DFT results

Task: estimate the rev-vdW-DF2 result for the reaction HCl* → Cl* + H* on Si-terminated tetragonal MoSi2(112) precovered with 8.1 Cl per nm² (1.24 nm² cell) (remark: the layer has a lower arrangement that the search missed; the surface itself rearranges; counts from the reactant's rearranged layer; the top may be too high, as its layer is in a higher form than the reactant's; may include a further rebuilding of the surface).
Answer: d(Cl–H) at the transition state for the bond being cleaved 1.58 angstrom, TS imaginary mode frequency with a frozen slab (absolute value) 857 cm⁻¹, total net Bader charge of the adsorbed species in the TS geometry -0.33 e and zero-point energy contribution to the forward activation barrier -0.09 eV

Q: What does rev-vdW-DF2 give for the reaction HCl* → Cl* + H* on Ir(111) precovered with 6.8 Cl per nm² (1.03 nm² cell)?
A: The d(Cl–H) at the transition state for the bond being cleaved is 1.43 angstrom, the TS imaginary mode frequency with a frozen slab (absolute value) is 291 cm⁻¹, the total net Bader charge of the adsorbed species in the TS geometry is -0.01 e and the zero-point energy contribution to the forward activation barrier is -0.08 eV.

Q: What does rev-vdW-DF2 give for the reaction HCl* → Cl* + H* on Si-terminated C54-TiSi2(111) precovered with 7.3 Cl per nm² (lateral cell area: 1.36 nm²) (remark: the layer has a lower arrangement that the search missed; the surface itself rearranges; counts from the reactant's rearranged layer; the top may be too high, as its layer is in a higher form than the reactant's; may include a further rebuilding of the surface)?
A: The d(Cl–H) at the transition state for the bond being cleaved is 1.42 angstrom, the TS imaginary mode frequency with a frozen slab (absolute value) is 109 cm⁻¹, the total net Bader charge of the adsorbed species in the TS geometry is -0.18 e and the zero-point energy contribution to the forward activation barrier is -0.05 eV.

Q: What does rev-vdW-DF2 give for the splitting of surface-bound HCl into adsorbed chlorine and hydrogen atoms on Co/Si-terminated CoSi₂(110)?
A: The d(Cl–H) at the transition state for the bond being cleaved is 1.47 angstrom, the TS imaginary mode frequency with a frozen slab (absolute value) is 124 cm⁻¹, the total net Bader charge of the adsorbed species in the TS geometry is -0.22 e and the zero-point energy contribution to the forward activation barrier is -0.07 eV.

Task: estimate the rev-vdW-DF2 result for the reaction HCl* → Cl* + H* on Si-terminated PtSi(011) (axes b < a < c).
Answer: d(Cl–H) at the transition state for the bond being cleaved 1.43 angstrom, TS imaginary mode frequency with a frozen slab (absolute value) 162 cm⁻¹, total net Bader charge of the adsorbed species in the TS geometry -0.14 e and zero-point energy contribution to the forward activation barrier -0.05 eV

Q: What does rev-vdW-DF2 give for the reaction HCl* → Cl* + H* on Al/Ni-terminated NiAl(110) precovered with 8.5 Cl per nm² (lateral cell area: 0.94 nm²) (remark: the barrier may be too high, as the path starts above the reactants' lowest state)?
A: The d(Cl–H) at the transition state for the bond being cleaved is 1.49 angstrom, the TS imaginary mode frequency with a frozen slab (absolute value) is 568 cm⁻¹, the total net Bader charge of the adsorbed species in the TS geometry is -0.30 e and the zero-point energy contribution to the forward activation barrier is -0.07 eV.

Task: estimate the rev-vdW-DF2 result for the reaction HCl* → Cl* + H* on Mo(110) precovered with 5.3 C per nm² (1.12 nm² cell) (remark: the layer has a lower arrangement that the search missed; the saddle is mainly another motion than the bond's breaking).
Answer: d(Cl–H) at the transition state for the bond being cleaved 1.30 angstrom, TS imaginary mode frequency with a frozen slab (absolute value) 114 cm⁻¹, total net Bader charge of the adsorbed species in the TS geometry 0.02 e and zero-point energy contribution to the forward activation barrier -0.01 eV

Q: What does rev-vdW-DF2 give for the reaction HCl* → Cl* + H* on Co/Si-terminated CoSi(100) precovered with 8.5 Cl per nm² (lateral cell area: 1.17 nm²) (remark: the surface itself rearranges)?
A: The d(Cl–H) at the transition state for the bond being cleaved is 1.56 angstrom, the TS imaginary mode frequency with a frozen slab (absolute value) is 648 cm⁻¹, the total net Bader charge of the adsorbed species in the TS geometry is -0.23 e and the zero-point energy contribution to the forward activation barrier is -0.07 eV.

Q: What does rev-vdW-DF2 give for HCl_ads + O_ads -> OH_ads + Cl_ads on Al₃Sc(111) (mixed Al/Sc-terminated)?
A: The d(Cl–H) at the transition state for the bond being cleaved is 1.41 angstrom, the d(H–O) at the transition state for the incipient bond is 1.51 angstrom, the TS imaginary mode frequency with a frozen slab (absolute value) is 144 cm⁻¹, the total net Bader charge of the adsorbed species in the TS geometry is -1.70 e and the zero-point energy contribution to the forward activation barrier is -0.01 eV.